A (100) film of RuCoSi2 (≈9 Å thick, Ru → Pt substitution at the outermost Ru sites) was studied in LDA (remark: doubtful), where its E_vac − EF equals 5.1 eV.
Within WC, a (10-10) slab of ZrTa2C3 (#164) (11.0 Å thick film) is found to have an E_vac − EF of 4.1 eV.
The (111) surface of L12 Ni3Fe (Pm-3m) (8.1 Å film) was studied in PBEsol, where its E_vac − EF equals 5.2 eV.
Within LDA, a (100) slab of OsS2 (#58) (13.5 Å thick film) is found to have an E_vac − EF of 5.2 eV.
Within PBEsol, a (001) slab of Pd2Ni3 (#12) (5.5 Å thick film) is found to have an E_vac − EF of 4.5 eV.
A (110) slab of CoNi2Cu (#99) (7.1 Å thick film) was studied in PBE, where its E_vac − EF equals 4.7 eV.
Within LDA, a (101) slab of Zr2Fe (#140) (4.2 Å thick film) is found to have an E_vac − EF of 3.9 eV.
Within r2SCAN+rVV10, a (100) slab of PtNiGe2 (#31) (7.2 Å thick film) is found to have an E_vac − EF of 4.8 eV.
As measured, NiSi (Pnma) has a work function of 4.84 eV. The (010) surface of NiSi (Pmmn) (8.1 Å film) was studied in vdW-DF2, where its E_vac − EF equals 4.8 eV.
Within PBE, a (001) slab of Ir2Co3 (#71) (19.4 Å thick film) is found to have an E_vac − EF of 4.9 eV.
In experiments on ZrC (Fm-3m), the work function is 3.8 eV. Within PW91, a (110) slab of rock-salt ZrC (9.9 Å thick film) is found to have an E_vac − EF of 3.3 eV.
Within r2SCAN, the (100) surface of Co3NiSi4 (P21) (8.9 Å film) is found to have an E_vac − EF of 4.9 eV.
The (110) surface of B11 ZrAg (P4/nmm) (7.3 Å film) was studied in LDA, where its E_vac − EF equals 4.4 eV.
Within PBEsol, a sheet of Zr4Se4Te3S (remark: doubtful) is found to have an E_vac − EF of 5.0 eV.
Experimentally, Pd (Fm-3m) has a work function of 4.99 eV (Richardson value, thermionic emission). A (10-10) slab of dhcp Pd (4.7 Å thick film) was studied in PBE, where its E_vac − EF equals 5.2 eV.
Within PBEsol, a (111) slab of Pt3Au (#221) (6.9 Å thick film) is found to have an E_vac − EF of 6.0 eV.
Within PBE, a (100) slab of WAlBi (#107) (7.0 Å thick film) is found to have an E_vac − EF of 4.1 eV.
The (11-20) surface of CdCoTe2 (R3m) (6.4 Å film) was studied in PBEsol (remark: not the ground state), where its E_vac − EF equals 5.0 eV.
Within r2SCAN, a (001) slab of RuPd2NiGe2 (#115) (6.5 Å thick film) is found to have an E_vac − EF of 4.7 eV.
Within r2SCAN, a (100) film of MnP (about 10 Å thick, with As for the outermost P) (remark: doubtful) is found to have an E_vac − EF of 4.8 eV.
Within PW91, the (010) surface of Nb3TiO8 (Cmmm) (3.5 Å film) is found to have an E_vac − EF of 5.1 eV.
A (100) slab of ordered NiGe0.5Si0.5 (#31) (5.1 Å thick film) was studied in PBE, where its E_vac − EF equals 4.5 eV.
Within LDA, a (110) slab of InSn (#123) (4.7 Å thick film) is found to have an E_vac − EF of 4.3 eV.
A (110) slab of AuLiGa (#216) (19.1 Å thick film) was studied in RPBE+D3, where its E_vac − EF equals 3.3 eV.
A (100) slab of LaRhGe3 (#107) (6.6 Å thick film) was studied in MS2, where its E_vac − EF equals 4.0 eV.
A (110) film of InAs (about 11 Å thick, with N for the outermost As) was studied in PBE, where its E_vac − EF equals 4.5 eV.
A (110) slab of ordered Zr0.5Ti0.5N (#123) (8.9 Å thick film) was studied in PBE, where its E_vac − EF equals 2.3 eV.
Within PBE, the (111) surface of L12 MnNi3 (Pm-3m) (4.0 Å film) is found to have an E_vac − EF of 4.6 eV.
Within PBEsol, the (010) surface of Al6P4SbAs (Cm) (6.0 Å film) is found to have an E_vac − EF of 5.1 eV.
Within WC, a (100) slab of ordered PdGe0.5Si0.5 (#31) (3.5 Å thick film) is found to have an E_vac − EF of 4.7 eV.
The (11-20) surface of NiZnInSb (P3m1) (8.5 Å film) was studied in PBE, where its E_vac − EF equals 4.4 eV.
Within rev-vdW-DF2, an As atom occupying a Se lattice site (AsSe) (next to 3 Sb) in a sheet of GeSb2Se4 (biaxial strain ε∥ = +2.4%, As doping level 6.25%) (remark: doubtful) is found to have an E_vac − EF of 5.8 eV.